DFT results

9R metallic lithium, (10-10) top surface, current in that plane and perpendicular to [-12-10], single crystal with fully diffuse surfaces / r2SCAN + a Boltzmann size-effect model / resistivity at 295 K for a film thickness of 5 nm: 19.5 μΩ·cm / resistivity at 295 K for a film thickness of 10 nm: 14.3 μΩ·cm / resistivity at 295 K for a film thickness of 20 nm: 11.4 μΩ·cm
scandium-doped GaN, rocksalt phase, doping level 16.7% of cation sites, stress-free, one quasi-random Ga40Sc8N48 cell / DFT (r2SCAN) (remark: the same calculation in r2SCAN+rVV10 missed its lab check) / energy above the wurtzite phase: 666.8 meV per formula unit
Ru (ruthenium metal) (space group P6₃/mmc, No. 194), [-12-10]-oriented step edge on the (10-10) face, unreconstructed, terrace ending in a close pair of planes, one layer high, from the vicinal (40-41) surface with terraces 16.9 Å wide, lowest-energy edge termination in PBEsol, whose least coordinated atom is Ru with 8 neighbours / r2SCAN+rVV10 on rescaled PBEsol geometries (remark: this method missed its lab check; run without spin, though a magnetic state lies lower) / ledge formation energy per edge repeat unit: 286 meV / ledge energy per unit length: 106.1 meV/Å
a-In–Ga–Zn–O with cation ratio In:Ga:Zn = 1:1:2, O atom (bonded to 1 In, 1 Ga and 2 Zn; to 2 In and 2 Zn without the defect; 2.46 Å from the defect) at interstitial H (charge -1; as H on metal; nearest metals In at 1.8 Å, In at 1.9 Å, Zn at 2.2 Å, Zn at 2.9 Å and Zn at 3.2 Å) / LAK on r2SCAN geometries (remark: such values missed their lab check; a learned potential made the glass; usually not the lowest form at this charge; includes a lasting rearrangement of the glass) / ¹⁷O quadrupolar coupling constant C_Q: 3.40 MHz
hexafluoroacetylacetone (enol) adsorbed on bare NiSi(010), in the setting Pnma, whose b is the shortest axis, coverage 0.89 per nm², intact / r2SCAN+rVV10 (remark: the thin slab distorts; the surface is metastable, as it has a lower form) / E_def(surface): 0.48 eV / adsorbate preparation energy: 3.66 eV / interaction energy of the strained adsorbate and surface in the distortion/interaction analysis: -7.22 eV / Ec^nl contribution to E_ads: -0.72 eV
InAs (space group F-43m), interstitial H at the intrinsic stacking fault on (111), charge +1 / r2SCAN (VASP) (remark: not checked against measurements; uncertain by about 0.005 eV from the potential step across the fault) / minimum segregation energy over sites in the planar fault, for the side of the polar fault on which the defect has the lower energy, negative if bound to the fault: -0.038 eV
Sb-doped wurtzite AlN with Sb on 8.33% of cation sites, stress-free, one quasi-random Al44Sb4N48 cell / DFT (r2SCAN) / static relative permittivity εr normal to c at constant strain: 10.10 / κ33 (static, fixed strain): 12.24
Zr substituting for Ni at the Σ9 (221)[1-10] symmetric tilt grain boundary in CsCl-type NiAl, one Zr atom per 0.25 nm² of boundary, pulled along its normal at 0 K with the lateral lattice held, 56-site bicrystal 4.0 Å across at its narrowest with boundaries 14 Å apart / DFT (PBEsol) (remark: not checked against measurements; a lower structure of the boundary may exist) / last normal stress before it first gives way: 10.4 GPa
methylated amorphous SiO2 (a model of SiOCH), with 2.8 Si-CH3 and 1.4 OH per nm², reaction O-H* + Ru(acac)2(CO)2 → O-Ru(acac)(CO)2* + Hacac (Ru(acac)2(CO)2 = bis(acetylacetonato)dicarbonylruthenium), 1.45 nm² cell, gas at 10 Pa / transition-state theory on r2SCAN+rVV10 (remark: this method missed its lab check on sticking probabilities; one patch of a glass that a learned potential made; the slab may have a lower form) / lg(A/s⁻¹) for the forward reaction of the adsorbed reactant, T = 250 °C: 12.5 / lg(k/s⁻¹) for the reaction starting from the adsorbed state, 250 °C: 0.5
the gas-phase dissociative electron attachment e⁻ + Ru(CO)3(PF3) → Ru(CO)2(PF3)⁻ + CO / B2GP-PLYP-D3(BJ)//ωB97X-D3(BJ) (remark: not checked against measurements) / minimum energy thermochemically required for the reaction at 0 K: -0.35 eV
an interstitial O2 molecule in amorphous InGaZnO4 (cooled at 270 K/ps), at a site beside a void where it rests at charge 0 as a triplet O2 molecule, with O bonded to In at 2.60 Å, and O bonded to Zn at 2.37 Å, Fermi level at the conduction band minimum, against O2 gas / DFT (r2SCAN) (remark: a learned potential made the glass; not checked against measurements, and a related check on crystals missed; without dispersion; one site in one model) / formation energy at charge 0: 0.88 eV / formation energy at charge -1: 0.17 eV / formation energy at charge -2: -0.19 eV
one Ta atom on suspended single-layer 1H-WSe₂ containing one W vacancy, where it lands from below / r2SCAN+rVV10 (remark: the spin state depends on the k-mesh) / Hirshfeld spin moment of Ta: 0.06 Bohr magnetons / total magnetisation: 1 Bohr magnetons
the aqueous cleavage of the Si-N bond of Si(NH2)2F-NHSiH3 (a cluster model of silicon nitride) by F⁻, no further explicit waters, etchant at 1 mol/L, associative path / LC-ωPBE-D3(BJ)/SMD//B3LYP-D4 (remark: this method missed its lab check; with so few waters the separated reactants lie too high, so the etchant seems too reactive) / Gibbs free energy of the reactant complex relative to the separated reactants at 25 °C: 0.8 kJ mol⁻¹ / Gibbs free energy of the first transition state (Si-F bond formation) relative to the separated reactants at 25 °C: 21.6 kJ mol⁻¹ / Gibbs free energy change for forming the intermediate adduct from the separated reactants at 25 °C: -45.9 kJ mol⁻¹ / ΔG‡(TS2) with respect to the separated reactants for Si–N bond scission at 25 °C: 90.7 kJ mol⁻¹ / free energy of the product complex with respect to the isolated reactants at 25 °C: 58.9 kJ mol⁻¹
gaseous ScH2(OH), name: dihydrido(hydroxo)scandium / ωB97M-V//ωB97X-D3(BJ) (remark: not checked against measurements) / vertical ionisation energy (VIE): 9.69 eV / first adiabatic ionization energy (cation relaxes to a rearranged structure): 7.16 eV / EA (vertical): 0.29 eV / electron affinity (adiabatic): 0.52 eV / vertical detachment energy (VDE) of the anion: 0.78 eV
one Cr atom on defect-free freestanding single-layer 1T-TiS₂ / HSE06+rVV10 on r2SCAN+rVV10 geometries (remark: not checked against measurements; assumes that the spin changes freely) / through-sheet diffusion barrier from where the atom lands: 2.13 eV
SiBCN glass (H atomic fraction 8%, model stoichiometry Si₂₈B₂₄N₅₄C₈H₁₀), one CH4 molecule, at one cell's bottleneck, in a ring of 8 Si, 3 B and 11 N atoms, centred 1.61 Å from the nearest atom of the undisturbed glass, closest contact H to H 1.89 Å / r2SCAN+rVV10 (remark: not checked against measurements; the glass is a bond-switching model; for the intact gas, which may also react with the glass) / Ea for permeation (highest transition state on the easiest route through the glass vs. the free gas): 1.95 eV / ΔZPE (permeation barrier): 0.15 eV